Simulation summary

[r²SCAN+SOC] ZrNbSi2As2 [P4mm]: formation enthalpy = -0.7 eV per atom
[SCAN+rVV10] HfAgGa [P-6m2]: formation enthalpy = -0.3 eV per atom
[HSE06] SrAl2GaSi [I4mm]: formation enthalpy = -0.3 eV per atom
[PBEsol] tetragonal AlAsGa4N4 [I-4m2]: formation enthalpy = -0.5 eV per atom
[SCAN] tetragonal AuNi2Sn [I4/mmm] (remark: doubtful: it includes the strain energy of another functional's geometry): formation enthalpy = -0.1 eV per atom
[PET-OMat-S (machine-learned potential)] hexagonal CoGeMn [P63/mmc]: formation enthalpy = -0.2 eV per atom
[r²SCAN+D3(BJ)] tetragonal In2Se4Sr [I422]: formation enthalpy = -1.2 eV per atom
[PET-MAD-S 1.6 (machine-learned potential)] monoclinic ordered GeS1.75Te0.25 [Pm] (remark: doubtful: it includes the strain energy of another functional's geometry): formation enthalpy = -0.2 eV per atom
[optB88-vdW] tetragonal Cu3V2Zn [P4/mmm] (remark: doubtful: it includes the strain energy of another functional's geometry): formation enthalpy = 0.1 eV per atom
[MACE-MPA-0 (machine-learned potential)] cubic Pt3RuSr8 [Pm-3m]: formation enthalpy = -0.4 eV per atom
[OFR2] hexagonal Al2AuNiTi2 [P-6m2]: formation enthalpy = -0.5 eV per atom
[r²SCAN+rVV10] tetragonal Bi2Co2TiV [P-4m2] (remark: doubtful): formation enthalpy = -0.1 eV per atom
[WC] tetragonal AlFe2 [I4/mcm] (remark: doubtful: it includes the strain energy of another functional's geometry): formation enthalpy = 0.1 eV per atom
[HSE06] hexagonal C2MoSiTi2 [P63mc] (remark: doubtful: it includes the strain energy of another functional's geometry): formation enthalpy = -0.7 eV per atom
[PBEsol] tetragonal ordered Sr0.25Ca0.75S [P4/mmm]: formation enthalpy = -2.2 eV per atom
[r²SCAN+rVV10+SOC] triclinic AlCdScSe3Te [P1] (remark: doubtful: it includes the strain energy of another functional's geometry): formation enthalpy = -1.0 eV per atom
[LDA] monoclinic CdHg2MgS4 [Pm]: formation enthalpy = -0.7 eV per atom
[r²SCAN] monoclinic HgMg2STe3Zn [Cm]: formation enthalpy = -0.8 eV per atom
[r²SCAN+rVV10] rhombohedral AgGeP [R3m]: formation enthalpy = 0.2 eV per atom
[r²SCAN] tetragonal Bi2MgNa2Sr [P-4m2]: formation enthalpy = -0.6 eV per atom
[PET-OMat-S (machine-learned potential)] monoclinic MnNa2ScSe4 [P2/m]: formation enthalpy = -1.1 eV per atom
[PET-OMAD-S (machine-learned potential)] Ca2PCl [R-3m]: formation enthalpy = -1.7 eV per atom
[optB88-vdW] TaVGe [P4/nmm] (remark: doubtful: it includes the strain energy of another functional's geometry): formation enthalpy = -0.3 eV per atom
[LDA] tetragonal As2Ba2OZn2 [I4/mmm] (remark: doubtful: it includes the strain energy of another functional's geometry): formation enthalpy = -1.1 eV per atom